When half-Heusler ZrPdPb is calculated with DFT-r2SCAN, the magnetization M is 0.0 μ_B/atom. We ran DFT-r2SCAN on Mn3Al4Ge2 (Fdd2) and found that its magnetization M is 0.0 μ_B/atom. When KMgAlAs2 (P21/c) is calculated with DFT-HSE06, the magnetization M is 0.0 μ_B/atom. We ran DFT-r2SCAN on Rb2NaBiF6 (P21/c) and found that its magnetization M is 0.0 μ_B/atom. When FeMo2O4 (I41/amd) is calculated with r²SCAN+U (remark: the magnetic order is undecided), the magnetization M is 0.0 μ_B/atom. We ran r²SCAN+rVV10 on Y(O2)F (P-6m2) and found that its magnetization M is 0.0 μ_B/atom. When Mn5Ge3O12 (I41/a) is calculated with r²SCAN+U, the magnetization M is 0.0 μ_B/atom. When InGaF6 (R-3) is calculated with DFT-r2SCAN, the magnetization M is 0.0 μ_B/atom.